First-principles data

trigonal Sn2PtS3Se3 [P3m1] (under uniaxial strain of -1% in the [1-100] direction) was studied in TPSSh, where its calculated minimum direct band gap equals 1.810 eV.